First-principles data

Calculations on tetragonal F4 In2 Mg1 (space group I4/mmm) with r2SCAN+rVV10 yield a net magnetic moment μ of 0.00 μB/atom.
With DFT (r2SCAN), we obtain for tetragonal B2 Cr1 Mo1 (space group I4̄m2) a largest site-resolved magnetic moment of 1.35 Bohr magnetons, a magnetization of 0.00 T, a magnitude of the spin polarisation P at the Fermi energy of 0.0 % and an energy of the lowest non-ferromagnetic order relative to the ferromagnetic state of -89 meV per magnetic atom.
With r2SCAN+rVV10, we obtain for trigonal Ca1 Li4 Sn4 Te7 (space group P3m1) a formation energy of -0.81 eV per atom.
Calculations on hexagonal Cs1 F3 Sc1 (space group P6₃/mmc) with r2SCAN+rVV10 yield a net magnetic moment μ of 0.00 μB/atom.
Calculations on tetragonal B1 K2 N2 Rb1 (space group I4/mmm) with DFT (r2SCAN) yield a cell volume per atom of 20.3 A^3/atom.
Calculations on orthorhombic Ag1 K2 Nb1 S4 (space group Fddd) with r2SCAN+rVV10 yield a lowest zone-center optical phonon frequency of -22 cm^-1 and a wavenumber of the highest vibrational mode at the Brillouin zone center with TO–LO splitting of 449 cm^-1.
With hybrid DFT (HSE06), we obtain for orthorhombic Cl4 Cs1 In1 (space group Pnma) a computed VBM–CBM gap of 5.24 eV.
With DFT (r2SCAN), we obtain for La4O4Se3 (space group Amm2) a formation energy of -3.13 eV per atom.
Calculations on BaNdO(BO3) (space group Pm) with DFT (r2SCAN) yield a formation energy of -3.23 eV per atom.
Calculations on vacancy-ordered double perovskite Cs₂TiCl₆ with the Bethe-Salpeter equation (on r2SCAN's bands) yield a total oscillator strength per unit volume of the lowest-energy bright exciton of 0.68 per nm³, an E(S1) − E(T1) of 179.4 meV, a Bethe-Salpeter binding energy Eb of the first singlet exciton of 1.914 eV and an E(first bright exciton) − E(S1) of 413 meV.
With DFT (r2SCAN), we obtain for orthorhombic Al5 Pt3 Si1 (space group Imm2) (species: O2) an exothermicity of the O₂ uptake reaction of 10.52 eV per molecule and a first-step O₂ uptake by mass of 1.6 %.
Calculations on rhombohedral Ba1 K1 Na3 P2 (space group R3m) with hybrid DFT (HSE06) yield a computed lowest direct bandgap of 1.52 eV.
Calculations on B19 TiPt (space group Pmma) with DFT (LDA) yield a 1/α at 30.4 nm (TDDFT) of 6.2 nm, a 1/α at 58.4 nm (TDDFT) of 6.4 nm, a 30.4 nm reflectivity calculated with time-dependent DFT of 4.43 % and a 58.4 nm reflectivity calculated with time-dependent DFT of 17.1 %.
With hybrid DFT (HSE06), we obtain for orthorhombic Bi1 Cd1 Cs1 S2 Se1 (space group Cmcm) a computed VBM–CBM gap of 1.99 eV.
With an independent-particle absorption spectrum (r2SCAN, shifted to HSE06's gap), we obtain for anti-bixbyite Mg₃P₂ a Δn(ω→0) in the IPA of 0.000, a variation of the optical absorption onset with polarisation of 0.00 eV and a computed optical absorption edge minus bandgap of 0.64 eV.
With DFT (r2SCAN), we obtain for trigonal Li5 Pd4 (space group P3̄m1) a formation energy of -0.37 eV per atom.